DFT results

- a-InGaZnO (In:Ga:Zn = 2:1:2), O atom (neighbours Ga at 1.90 Å (which has 4 O), Zn at 1.99 Å (4 O), In at 2.23 Å (6 O), In at 2.27 Å (5 O)), defect-free, quenched sample 4, rearranged to a lower form, 1 eV broadening, energy scale calibrated to ZnO's measured peak: r2SCAN with a full core hole (remark: such values missed their lab check; a learned potential made the glass) O K-edge XANES onset energy at σ = 0.25 Mb 532.31 eV, centre of gravity of the oxygen K-edge X-ray absorption spectrum over 528–548 eV 538.34 eV, photon energy of the 1st of 2 absorption maxima at the oxygen K edge 534.7 eV, energy of the 2nd of 2 maxima in the oxygen K-edge X-ray absorption spectrum 537.8 eV
- amorphous InGaZnO4, O atom (neighbours Zn at 1.98 Å (which has 5 O), In at 2.04 Å (5 O), In at 2.14 Å (5 O)), defect-free, quenched sample 1, 1 eV broadening, energy scale calibrated to ZnO's measured peak: r2SCAN with a full core hole (remark: such values missed their lab check; a learned potential made the glass) O K-edge XANES onset energy at σ = 0.25 Mb 531.08 eV, centre of gravity of the oxygen K-edge X-ray absorption spectrum over 528–548 eV 538.34 eV, photon energy of the 1st of 2 absorption maxima at the oxygen K edge 532.5 eV, energy of the 2nd of 2 maxima in the oxygen K-edge X-ray absorption spectrum 537.6 eV
- amorphous In-Ga-Zn oxide (In:Ga:Zn = 1:3:6), O atom (neighbours Ga at 1.84 Å (which has 4 O), Zn at 1.89 Å (3 O), In at 2.06 Å (5 O); 2.56 Å from the defect) at an O vacancy (charge +2; the missing O was bonded to 1 In and 3 Zn; nearest metals Zn at 2.2 Å, In at 2.4 Å, Zn at 2.8 Å, Ga at 3.0 Å and Zn at 3.0 Å), 1 eV broadening, energy scale calibrated to ZnO's measured peak: LAK with a full core hole on r2SCAN geometries (remark: such values missed their lab check; a learned potential made the glass) O K-edge XANES onset energy at σ = 0.25 Mb 532.20 eV, centre of gravity of the oxygen K-edge X-ray absorption spectrum over 528–548 eV 538.39 eV, photon energy of the 1st of 3 absorption maxima at the oxygen K edge 533.8 eV, energy of the 2nd of 3 maxima in the oxygen K-edge X-ray absorption spectrum 537.2 eV, energy position of peak 3 of 3 in the O K-edge absorption spectrum 541.6 eV
- amorphous In-Ga-Zn oxide (In:Ga:Zn = 10:1:1), O atom (neighbours Zn at 1.99 Å (which has 4 O), In at 2.17 Å (5 O), In at 2.28 Å (6 O), In at 2.38 Å (6 O); 2.6 Å from the defect) at an O vacancy (charge +2; the missing O was bonded to 3 In; nearest metals In at 2.4 Å, In at 2.6 Å, In at 2.9 Å, In at 2.9 Å and Zn at 3.2 Å), 1 eV broadening, energy scale calibrated to ZnO's measured peak: LAK with a full core hole on r2SCAN geometries (remark: such values missed their lab check; a learned potential made the glass) O K-edge XANES onset energy at σ = 0.25 Mb 531.10 eV, centre of gravity of the oxygen K-edge X-ray absorption spectrum over 528–548 eV 537.71 eV, photon energy of the 1st of 2 absorption maxima at the oxygen K edge 532.6 eV, energy of the 2nd of 2 maxima in the oxygen K-edge X-ray absorption spectrum 538.9 eV
- a-In2O3, O atom (of a hydroxyl; neighbours In at 2.23 Å (which has 6 O), In at 2.28 Å (6 O), In at 2.38 Å (6 O), In at 2.58 Å (6 O); H at 0.970 Å; 0.97 Å from the defect) at interstitial H (charge +1; as a hydroxyl; nearest metals In at 2.5 Å, In at 2.5 Å, In at 2.6 Å, In at 2.7 Å and In at 2.8 Å), 1 eV broadening, energy scale calibrated to ZnO's measured peak: LAK with a full core hole on r2SCAN geometries (remark: such values missed their lab check; a learned potential made the glass) O K-edge XANES onset energy at σ = 0.25 Mb 533.60 eV, centre of gravity of the oxygen K-edge X-ray absorption spectrum over 528–548 eV 539.26 eV, photon energy of the 1st of 2 absorption maxima at the oxygen K edge 536.0 eV, energy of the 2nd of 2 maxima in the oxygen K-edge X-ray absorption spectrum 539.6 eV
- amorphous In-Ga-Zn oxide (In:Ga:Zn = 1:3:2), O atom (neighbours Ga at 1.86 Å (which has 4 O), Ga at 1.88 Å (4 O), Zn at 1.95 Å (4 O); 2.39 Å from the defect) at an O vacancy (charge 0; the missing O was bonded to 2 In, 1 Ga and 1 Zn; nearest metals In at 1.8 Å, In at 1.9 Å, Ga at 2.2 Å, Zn at 2.5 Å and Ga at 3.6 Å), 1 eV broadening, energy scale calibrated to ZnO's measured peak: LAK with a full core hole on r2SCAN geometries (remark: such values missed their lab check; a learned potential made the glass) O K-edge XANES onset energy at σ = 0.25 Mb 532.54 eV, centre of gravity of the oxygen K-edge X-ray absorption spectrum over 528–548 eV 538.89 eV, photon energy of the 1st of 3 absorption maxima at the oxygen K edge 534.1 eV, energy of the 2nd of 3 maxima in the oxygen K-edge X-ray absorption spectrum 540.1 eV, energy position of peak 3 of 3 in the O K-edge absorption spectrum 544.3 eV
- a-InGaZnO (In:Ga:Zn = 3:1:2), mean spectrum of 8 random O atoms, defect-free, quenched sample 2, 1 eV broadening, energy scale calibrated to ZnO's measured peak: r2SCAN with half a core hole (remark: such values missed their lab check; a learned potential made the glass) O K-edge XANES onset energy at σ = 0.25 Mb 531.80 eV, centre of gravity of the oxygen K-edge X-ray absorption spectrum over 528–548 eV 538.68 eV, photon energy of the 1st of 3 absorption maxima at the oxygen K edge 534.6 eV, energy of the 2nd of 3 maxima in the oxygen K-edge X-ray absorption spectrum 536.9 eV, energy position of peak 3 of 3 in the O K-edge absorption spectrum 546.4 eV
- amorphous In-Ga-Zn oxide (In:Ga:Zn = 1:1:4), O atom (neighbours Zn at 2.05 Å (which has 4 O), In at 2.06 Å (5 O), In at 2.12 Å (6 O), In at 2.16 Å (6 O)), defect-free, quenched sample 4, 1 eV broadening, energy scale calibrated to ZnO's measured peak: r2SCAN with half a core hole (remark: such values missed their lab check; a learned potential made the glass) O K-edge XANES onset energy at σ = 0.25 Mb 531.96 eV, centre of gravity of the oxygen K-edge X-ray absorption spectrum over 528–548 eV 538.85 eV, photon energy of the 1st of 2 absorption maxima at the oxygen K edge 534.2 eV, energy of the 2nd of 2 maxima in the oxygen K-edge X-ray absorption spectrum 538.8 eV